Simulation summary

Within r²SCAN0, CuAuZnGeSe4 (space group I-4) is found to have a calculated minimum direct energy gap of 1.671 eV.

SrRhSi3 (space group I4mm) was studied in HSE, where its frequency of the lowest Γ-point optical mode (negative values denote imaginary frequencies) equals 144.5 cm-1.